DFT results

DD-r2SCANH gives C3BrN (space group P2_1/m) (under an applied pressure of 3 GPa) a calculated smallest direct gap of 5.475 eV.